Calculated properties

At the HISS level, the (100) surface of Y2Sc3GaN6 (space group C2/m) (13.7 Å film) shows a calculated smallest direct gap of 2.025 eV.
At the SCAN level, orthorhombic bismuth metasilicate (space group Cmc2_1, orthorhombic) (remark: doubtful: it includes the strain energy of another functional's geometry) shows a ΔH_f of -1.9 eV per atom.